First-principles data

Within PET-OMat-S (machine-learned potential), the Y-Mn-Ga compound YMn₂Ga₂ [I4/mmm] (remark: not the ground state) is found to have a volume of 17 Å³/atom.